Calculated properties

With PET-MAD-S 1.6 (machine-learned potential), we obtain for S substituting for N (S_{N}) (site 1 of 2) in ScHf5N6 (C2/m) (1 in 18) a ΔE_sub of 2.44 eV.
With DFT-LDA, we obtain for the (010) ordered Mg0.5Cd0.25Hg0.25Se surface (Cm) (4.3 Å film) a valence band maximum below the vacuum level of 6.18 eV.
With DFT (r2SCAN), we obtain for BaCaAu10 (Pmmm) an a-axis length of 4.620 Å, a lattice constant b of 5.671 Å and a unit cell dimension c of 9.817 Å.
With EV93, we obtain for Li3AsSSe3 (Cm) a directional harmonic mean hole mass ⟨1/mh*⟩⁻¹ of 1.286 mₑ.